DFT results

DFT-HSE06 predicts that carbon at the nitrogen position neighboring the nitrogen vacancy in c-BN (charge -1, spin 1/2, about Cs symmetry, nucleus: B with 2 N at 1.53 to 1.54 Å and 1 C at 1.56 Å, 2.53 Å from the atom with the most spin) has a CQ(¹¹B) of 2.45 MHz, an EFG asymmetry parameter η of 0.83, a spin density integrated over the atom's Voronoi cell of 0.126 electrons, an integrated s spin density inside the atomic PAW sphere of 0.015 electrons and a l = 1 component of the spin population in the atom's PAW sphere of 0.052 electrons.